Crystal, Symmetry, System, Method, Remark, Result
ordered Mg0.75Zn0.25Se, Cmmm, -, GGA-PBEsol, -, conduction-band effective mass 0.24 m₀
NaZnHCl2, Pmmm, 5 GPa, HSE06@PBE, -, theoretical band gap 3.52 eV
CsSn4As3, P4/mmm, -, PET-MAD-S 1.6 (machine-learned potential), doubtful: it relaxed to a cell whose proportions differ from the given one's by over 8%, second-order elastic constant C11 29.43 GPa; second-order elastic constant C12 34.05 GPa; second-order elastic constant C13 16.78 GPa; second-order elastic constant C33 34.70 GPa; second-order elastic constant C44 4.88 GPa
Sc5AlIn2N8, P2, "-2.25% biaxial strain in the (001) plane, other dimensions held", SevenNet-0 (machine-learned potential), -, strain energy per atom 18.34 meV atom⁻¹; avg. in-plane stress (+ = tension) -12.05 GPa
copper indium diselenide, C2/m, -, GGA-PBEsol, -, electronic DOS in a window of about ±0.2 eV centered on the Fermi energy 0.442 states/eV per atom; average Fermi velocity 4.477 10⁵ m/s
GeHfO3, Pm-3m, -, HSE, -, theoretical band gap 2.63 eV
ordered In0.5Al1.5O3, Cm, -, GGA-PBE, -, conduction-band effective mass 0.31 m₀
SnCuO2, P4mm, -, PBE+D3(BJ), doubtful, lattice parameter c 4.089 Å
ordered PtGe0.25Si0.75, Pm, uniaxial strain ε = +1% along [010], GGA-PBE, -, average volume per atom 15.8 Å3/atom
Cs3Bi7Se12, Cm, +2% uniaxial strain along [100], r²SCAN, -, theoretical band gap 0.88 eV
ordered Sn0.75Si0.25O2, P2, uniaxial strain ε = +2% along [100], GGA-PBEsol, -, conduction-band effective mass 0.21 m₀
ordered Ta0.5Nb0.5VN2, Pmm2, -, PET-OMat-S (machine-learned potential), without LO-TO splitting, ω_max(Γ) 707 cm^-1